First-principles data

PtTi4O10 (space group P42/mnm) | r²SCAN+U | volume: 11 Å³/atom
(103) LuTi$_{2}$N$_{2}$ surface (space group Immm) | r²SCAN | work function: 3.1 eV
KLi$_{2}$TaSi$_{4}$O$_{12}$ (space group C2) | r²SCAN | formation energy: -2.9 eV/atom
Cu$_{2}$ZnSnSe$_{2}$S$_{2}$ (space group Fmm2) | r²SCAN | shear modulus: 29 GPa | Young's modulus: 77 GPa
PdPtS2 (space group P42/m) | HSE | theoretical band gap: 0.9 eV
Ag3PSe4 (space group Pmn21) | HSE | theoretical band gap: 1.3 eV
TiTa$_{3}$Si$_{2}$ (space group F222) | r²SCAN | formation energy: -0.6 eV/atom
La$_{6}$ZnSnN$_{2}$ (space group Fm$\bar{3}$m) | r²SCAN | magnetic moment: 0.0 μB/atom